Computed values

When a (110)-oriented Mo3Ti surface (Fm-3m) (d_slab = 8.8 Å) is calculated with r2SCAN+SOC, the surface formation energy is 2.71 J/m^2.

When a (010)-oriented Ag4Au3 surface (Immm) (d_slab = 10.2 Å) is calculated with r²SCAN, the surface formation energy is 1.05 J/m^2.

When a (110)-oriented AlTi4Sb surface (C2/m) (d_slab = 10.2 Å) is calculated with HSE06 (remark: doubtful: it includes the strain energy of another functional's geometry), the surface formation energy is 2.12 J/m^2.

When the (100) surface of Ir2Pt (I4/mmm) (6.8 Å film) is calculated with PBEsol, the surface formation energy is 2.93 J/m^2.

We ran PBEsol on a (001)-oriented CsBF4 surface (Pnma) (d_slab = 11.5 Å) and found that its surface formation energy is 0.09 J/m^2.

When a (110)-oriented Ga2In3Te5 surface (I4/mmm) (d_slab = 9.1 Å) is calculated with PET-MAD-S 1.6 (machine-learned potential), the surface formation energy is 0.27 J/m^2.

We ran PET-OMat-S (machine-learned potential) on a (100)-oriented La5Se4S surface (I4/mmm) (d_slab = 6.3 Å) and found that its surface formation energy is 0.82 J/m^2.

We ran PET-OMAD-S (machine-learned potential) on a (10-11)-oriented SnPd6La2 surface (P-3m1) (d_slab = 11.6 Å) and found that its surface formation energy is 1.20 J/m^2.